Calculated properties

We ran DFT (r2SCAN) on lithium manganese zirconium chloride (Li2MnZr6Cl15) (No. 139) and found that its Vzz(Li) is -0.065 ×10²¹ V/m², its asymmetry parameter of the electric field gradient at Li is 0.00, its magnitude of CQ(Li) is 0.063 MHz, its highest NQR transition frequency for Li is 0.031 MHz, its Vzz(Mn) is -0.125 ×10²¹ V/m² and its asymmetry parameter of the electric field gradient at Mn is 0.00.
When lead cadmium chloride (PbCd3Cl8) (No. 166) is calculated with r²SCAN+rVV10, the Vzz(Pb) is 10.4 ×10²¹ V/m², the asymmetry parameter of the electric field gradient at Pb is 0.00, the Vzz(Cd) is 3.54 ×10²¹ V/m² and the asymmetry parameter of the electric field gradient at Cd is 0.59.
We ran DFT (r2SCAN) on intermetallic Pd3AgBi (No. 11) and found that its Vzz(Ag) is 2.29 ×10²¹ V/m², its asymmetry parameter of the electric field gradient at Ag is 0.68, its Vzz(Bi) is 10.3 ×10²¹ V/m², its asymmetry parameter of the electric field gradient at Bi is 0.59, its magnitude of CQ(Bi) is 105 MHz and its highest NQR transition frequency for Bi is 17.0 MHz.
When intermetallic Ca2Rh3Cu (No. 166) is calculated with DFT (r2SCAN), the Vzz(Cu) is -4.62 ×10²¹ V/m², the asymmetry parameter of the electric field gradient at Cu is 0.00, the magnitude of CQ(Cu) is 24.6 MHz and the highest NQR transition frequency for Cu is 12.3 MHz.
When europium nickel silicide (EuNi9Si2) (No. 141) is calculated with DFT (r2SCAN), the Vzz(Eu) is 1.98 ×10²¹ V/m², the asymmetry parameter of the electric field gradient at Eu is 0.00, the magnitude of CQ(Eu) is 43.3 MHz, the highest NQR transition frequency for Eu is 13.0 MHz, the Vzz(Si) is 2.64 ×10²¹ V/m² and the asymmetry parameter of the electric field gradient at Si is 0.07.
We ran r²SCAN+rVV10 on C4H5ON2Br (No. 2) and found that its Vzz(O) is 17.4 ×10²¹ V/m², its asymmetry parameter of the electric field gradient at O is 0.50, its magnitude of CQ(O) is 10.8 MHz, its highest NQR transition frequency for O is 3.10 MHz, its Vzz(Br) is 79.0 ×10²¹ V/m² and its asymmetry parameter of the electric field gradient at Br is 0.02.
We ran r²SCAN+rVV10 on Na2CePa2Se6 (C2/m) and found that its Vzz(Na) is 0.11 ×10²¹ V/m², its asymmetry parameter of the electric field gradient at Na is 0.89, its magnitude of CQ(Na) is 0.284 MHz and its highest NQR transition frequency for Na is 0.160 MHz.
When intermetallic ZrCuAu2Zn2 (No. 164) is calculated with DFT (r2SCAN), the Vzz(Zr) is -5.56 ×10²¹ V/m², the asymmetry parameter of the electric field gradient at Zr is 0.00, the magnitude of CQ(Zr) is 23.7 MHz, the highest NQR transition frequency for Zr is 7.10 MHz, the Vzz(Cu) is -0.93 ×10²¹ V/m² and the asymmetry parameter of the electric field gradient at Cu is 0.00.